Simulation summary

crystal & symmetry & case & functional & remark & result & expt. \\
\hline
GaPSe3Te & P1 & Al substituting for Ga, 1 in 6 & DFT-HSE06 & - & computed widest gap near the Fermi level 1.797 eV; computed gap between filled and empty levels 1.797 eV & - \\
AsS$_2$Sb$_2$ & C2/m & Ir at the Sb position (5-fold site), 1 out of 12 & r2SCAN+rVV10+SOC & - & computed widest gap near the Fermi level 0.442 eV; computed gap between filled and empty levels 0.442 eV & - \\
Hf3S2Se2Te2 & C2 & - & HSE03 & - & computed widest gap near the Fermi level 0.651 eV; computed gap between filled and empty levels 0.651 eV & - \\
černýite (CdCu$_2$S$_4$Sn) & - & - & revM06 & doubtful & computed widest gap near the Fermi level 2.675 eV & band gap = 1.39 eV (tetragonal) \\
Al$_4$As$_5$In$_4$P$_3$ & Cm & neutral As antisite on the P site (next to 3 Al and 1 In), 32-site supercell & vdW-DF3-opt2 & - & computed widest gap near the Fermi level 0.746 eV; computed gap between filled and empty levels 0.746 eV & - \\
RbLi2SbSe4 & I-42m & - & DFT-HSE06 & - & computed widest gap near the Fermi level 2.319 eV; computed gap between filled and empty levels 2.319 eV & - \\
AuI & C2/m & - & r2SCAN+D3(BJ) & doubtful: it relaxed to a cell whose proportions differ from the given one's by over 8% & computed widest gap near the Fermi level 1.466 eV; computed gap between filled and empty levels 1.466 eV & - \\
NbVO5 & Pnma & Mg substituting for V, 1 in 4 & BEEF-vdW & - & computed widest gap near the Fermi level 1.572 eV; computed gap between filled and empty levels 0.000 eV & - \\
PdRb$_2$SSe & Imm2 & - & HISS & - & computed widest gap near the Fermi level 2.464 eV; computed gap between filled and empty levels 2.464 eV & - \\
O$_6$PbRa$_2$Te & Fm$\bar{3}$m & - & DFT-HSE06 & - & computed widest gap near the Fermi level 2.728 eV; computed gap between filled and empty levels 2.728 eV & - \\
Cu$_2$MgSe$_3$SiTe & Cm & Ga at the Si position, 1 out of 4 & DFT-r2SCAN & - & computed widest gap near the Fermi level 1.116 eV; computed gap between filled and empty levels 0.000 eV & - \\
In2Al3As4Sb & I-4m2 & - & DFT-PBEsol & - & computed widest gap near the Fermi level 0.610 eV; computed gap between filled and empty levels 0.610 eV & - \\
tetragonal SrHfO3 & I4/mcm & - & vdW-DF-C09 & - & computed widest gap near the Fermi level 4.016 eV; computed gap between filled and empty levels 4.016 eV & SrHfO3 (cubic perovskite, Pm-3m): band gap = 6.1 eV \\
Al$_6$GaN$_8$Y & P$\bar{4}$2m & Ba at the Y position, 1 out of 4 & DFT (LDA) & - & computed widest gap near the Fermi level 1.967 eV; computed gap between filled and empty levels 0.000 eV & - \\
wurtz-stannite Cu$_2$MgS$_4$Si & - & Te at the S position (site 2 of 3), 1 out of 16 & HISS & - & computed widest gap near the Fermi level 3.240 eV; computed gap between filled and empty levels 3.240 eV & undoped Cu2MgS4Si (orthorhombic, Pmn21): band gap = 3.2 eV \\
BaMg$_2$O$_8$P$_2$ & R$\bar{3}$ & As at the P position, doped with 12.5% arsenic & HISS+SOC & - & computed widest gap near the Fermi level 8.226 eV; computed gap between filled and empty levels 8.226 eV & - \\
two-layer pseudowollastonite (CaO$_3$Si) & - & Cr at the Si position (site 2 of 2), 1 out of 6 & DFT-HSE06 & - & computed widest gap near the Fermi level 3.765 eV; computed gap between filled and empty levels 3.765 eV; net spin moment of the cell 2 μB & - \\
Pb$_8$Se$_5$Te$_3$ & C2/m & - & r2SCAN+rVV10 & - & computed widest gap near the Fermi level 0.735 eV; computed gap between filled and empty levels 0.735 eV & - \\
F$_6$Na$_2$Sn & P4$_2$/mnm & neutral Na interstitial, 36-site supercell & MGGAC & - & computed widest gap near the Fermi level 6.229 eV; computed gap between filled and empty levels 0.000 eV & - \\
Al$_2$Ga$_5$InSb$_8$ & P1 & - & DFT-HSE06 & - & computed widest gap near the Fermi level 0.600 eV; computed gap between filled and empty levels 0.600 eV & - \\
AuP$_5$Sr$_8$ & I$\bar{4}$ & O at the P position (site 2 of 2), 1 out of 10 & DFT-PBEsol & doubtful: the moment doesn't fit the electron count, so bands are partly filled on this k-mesh & computed widest gap near the Fermi level 0.801 eV; computed gap between filled and empty levels 0.000 eV & - \\
Na3Mn2SbO6 & C2/m & - & r2SCAN+rVV10 & - & computed widest gap near the Fermi level 1.202 eV; computed gap between filled and empty levels 1.202 eV & - \\
Zn5SSe3Te & R3m & - & r2SCAN+D4 & - & computed widest gap near the Fermi level 0.900 eV; computed gap between filled and empty levels 0.900 eV & - \\
Cd$_4$SSe$_2$Te & Pma2 & Al at the Cd position (next to 1 S, 1 Se and 2 Te), 1 out of 16 & DFT-r2SCAN & - & computed widest gap near the Fermi level 0.987 eV; computed gap between filled and empty levels 0.000 eV & - \\